First-principles data

Crystal; Space group; Method; Result
Sr3Zn2Si3; Cmcm, no. 63; DFT (r2SCAN); "mean Sr Bader volume 20.4 Å³; mean Zn Bader volume 21.7 Å³; mean Si Bader volume 31.5 Å³"
Rb2AgCuCl4; Fddd, no. 70; r2SCAN+rVV10; "mean Rb Bader volume 29.2 Å³; mean Ag Bader volume 21.2 Å³; mean Cu Bader volume 14.0 Å³; mean Cl Bader volume 31.7 Å³"
C18H15Cl3PSb; P-1, no. 2; r2SCAN+rVV10; "mean C Bader volume 11.8 Å³; mean Sb Bader volume 22.6 Å³; mean P Bader volume 11.7 Å³; mean H Bader volume 6.8 Å³; mean Cl Bader volume 31.8 Å³"
La5Co2Ag2; Cmce, no. 64; DFT (r2SCAN); "mean La Bader volume 25.2 Å³; mean Co Bader volume 22.8 Å³; mean Ag Bader volume 33.7 Å³"